Simulation summary

compound  space group  case  method  remark  result
the reaction CCHCHCHCO* → CCHCCHCO* + H* on Co(0001)  -  -  harmonic transition-state theory on r²SCAN+rVV10//rev-vdW-DF2  the same calculation in rev-vdW-DF2 missed its lab check on barriers; its magnetic state may differ from rev-vdW-DF2's  log10 of the forward rate constant in s⁻¹ (200 °C) 6.9; log10 of the forward rate constant in s⁻¹ (300 °C) 8.0; log10 of the forward rate constant in s⁻¹ (400 °C) 8.8; log10 of the backward rate constant in s⁻¹ (300 °C, per site at unit coverages) 8.0
MoO₂Br₂(ads) → MoOBr₂(ads) + O(ads) on Mo(110) at a H precoverage of 5.3 nm⁻²  -  1.12 nm² cell  harmonic transition-state theory on r²SCAN+rVV10//rev-vdW-DF2  the same calculation in rev-vdW-DF2 missed its lab check on clean surfaces' barriers; it may split as it lands; the barrier may be too high, as the path starts above the reactants' lowest state; may be too fast, as any rise to the separated fragments isn't counted  log10 of the forward rate constant in s⁻¹ (200 °C) 5.4; log10 of the forward rate constant in s⁻¹ (300 °C) 6.7; log10 of the forward rate constant in s⁻¹ (400 °C) 7.6
wurtzite aluminum nitride  P6₃mc  Sn_{Al} defect, charge +1, no free-carrier scattering, 1e20 defects/cm³  r²SCAN + T-matrix and Boltzmann transport  this method missed its lab check on dopants that give free carriers  mean phonon-defect scattering rate from the mass change alone (2 THz) 1.8 ns⁻¹; mean phonon-defect scattering rate from the mass change alone (3 THz) 17 ns⁻¹; mean phonon-defect scattering rate from the mass change alone (4 THz) 150 ns⁻¹; mean phonon-defect scattering rate from the mass change alone (6 THz) 150 ns⁻¹; mean phonon-defect scattering rate from the mass change alone (8 THz) 58 ns⁻¹; mean phonon-defect scattering rate from the mass change alone (12 THz) 69 ns⁻¹
amorphous InGaZnO4 (cooled at 270 K/ps)  -  Ga atom (bonded to 4 O; 3.44 Å from the defect) at interstitial H (charge -1; as H on metal; nearest metals Ga at 1.6 Å, Zn at 3.0 Å, In at 3.0 Å, Zn at 3.1 Å and Ga at 3.2 Å)  DFT (r2SCAN)  not checked against measurements; a learned potential made the glass; usually not the lowest form at this charge; includes a lasting rearrangement of the glass; without the cell's charged background, about 0.2 eV higher per unit of positive charge; with the core hole its sign may differ  initial-state Ga 1s binding-energy shift (relative to its element's mean in the defect-free film) -0.02 eV; initial-state Ga 1s binding-energy shift (relative to the same atom without the defect) -0.06 eV
TiN (100), bare  -  tetrakis(dimethylamido)hafnium adsorbed, 1.16 nm² cell  r²SCAN+rVV10  -  change in the cell's dipole moment on adsorption (positive if its positive end points outward) 0.23 e Å; change in work function on adsorption -0.39 eV; zero-point correction to the adsorption energy 0.12 eV; harmonic entropy of adsorption (250 °C, 1 bar) -300 J/(mol K)
dissociation of adsorbed HCOOH into adsorbed COOH and H on Ru(0001) at an EtCp precoverage of 1.9 nm⁻²  -  1.59 nm² cell  RPBE//rev-vdW-DF2  not checked against measurements  reaction energy (each species adsorbed separately) -0.50 eV
orthorhombic AlZr  Cmcm  Alᵢ defect, in an open site, not as a dumbbell, lowest such form found  RPBE + dilute-defect thermodynamics  not checked against measurements  effective (Arrhenius) formation energy at 300 °C (stoichiometric crystal) 2.52 eV; effective (Arrhenius) formation energy at 300 °C (0.2 at.% excess Al) 1.91 eV; effective (Arrhenius) formation energy at 300 °C (0.2 at.% excess Zr) 3.12 eV
gaseous Ir(iPr-amd)  -  name: (N,N'-diisopropylacetamidinato)iridium  binary-encounter-Bethe (BEB) theory on Hartree-Fock orbitals with an ωB97M-V threshold  not checked against measurements; Hartree-Fock's electronic state may differ from DFT's  electron-impact ionization rate coefficient (Maxwellian electrons, kT = 2 eV) 2.8e-15 m³/s; electron-impact ionization rate coefficient (Maxwellian electrons, kT = 3 eV) 1.3e-14 m³/s; electron-impact ionization rate coefficient (Maxwellian electrons, kT = 5 eV) 5.9e-14 m³/s; electron-impact ionization rate coefficient (Maxwellian electrons, kT = 10 eV) 2.5e-13 m³/s
intermediate in the aqueous cleavage of the Si-C bond of Si(OH)3-CH2SiH3 (a cluster model of SiC or SiCO) by F⁻  -  6 further explicit waters, etchant at 1 mol/L, associative path; at this point: adduct  ωB97M-V/SMD//B3LYP-D4  -  Si-C Wiberg bond order (bond to the leaving group) 0.73; intrinsic atomic orbital charge on the central Si 1.80 e; intrinsic atomic orbital charge on the leaving C -1.11 e; Si-F Wiberg bond order (new bond) 0.41
C  Fd-3m  in tension along [210], other stresses relaxed  DFT (r2SCAN)  not checked against measurements; in r2SCAN an instability sets in before the peak  engineering tensile strain at the peak stress 25 %
the gas-phase reaction CH3CH(CH3)NCHCHNC(CH2)CH3 → CH3C(CH2)NCHCHNC(CH3)CH3 + H  -  -  a collision-limit estimate on r²SCAN-D4//PBE0-D3(BJ) with Lindemann falloff  not checked against measurements  log10 of an upper bound on the rate constant in s⁻¹ (300 °C, in 100 Pa of N2) -9.3
gas-phase reaction CH3CH(CH3)CH3 → CH3CHCH3 + CH3  -  -  ωB97M-V//PBE0-D3(BJ)  -  reaction enthalpy at 298 K 367.6 kJ/mol